Calculated properties

Task: estimate the DFT-PBEsol result for a neutral Ni vacancy in CuNi2Zn (Fm-3m) (32-atom supercell, referenced to the pure elements).
Answer: E_f 0.96 eV

Q: What does DFT-r2SCAN give for a (101) slab of rutile titanium(IV) oxide (P4_2/mnm) (slab thickness = 9.9 Å)?
A: The surface formation energy is 1.21 J/m2.
As measured, TiO2 (rutile, P42/mnm) has a mean surface energy of 2.2 J/m² (surface enthalpy).

Q: What does MACE-MPA-0 (machine-learned potential) give for Fe2Ni9Pt (Cmmm)?
A: The Voigt–Reuss–Hill shear modulus is 92.63 GPa, the Young's modulus (Voigt–Reuss–Hill average) is 242.3 GPa and the ν (Hill average) is 0.308.

Q: What does PET-OMAD-S (machine-learned potential) give for GeSi2SnTa12 (Fm-3)?
A: The vt (polycrystal) is 2.356 km/s and the Debye temperature from elastic constants is 305.9 K.